DFT results

Ca2GaIn in Amm2 | rev-vdW-DF2 | D(E) averaged from about 0.2 eV below to about 0.2 eV above E_F: 0.474 states/eV per atom | average Fermi velocity: 5.643 10⁵ m/s
Cu₂HgSiTe₄ in I4̄ | PBEsol | calculated energy gap: 0.00 eV
Bi in Pm3̄m, at 10 GPa | PBE (remark: doubtful) | D(E) averaged from about 0.2 eV below to about 0.2 eV above E_F: 0.493 states/eV per atom
MnFeNi₂ in Pmmm, -2% biaxial strain in the (100) plane | PET-OMat-S (machine-learned potential) | elastic strain energy: 8.057 meV atom⁻¹ | mean in-plane stress σ_∥ (positive = tensile): -5.441 GPa